[DFT-LDA] ZrTiN2 (P4/mmm), (110) surface, 4.4 Å film: mean distance to the nearest neighbour = 2.083 Å, distance between the film's outermost nuclei = 2.217 Å, shortest distance between two atoms = 2.038 Å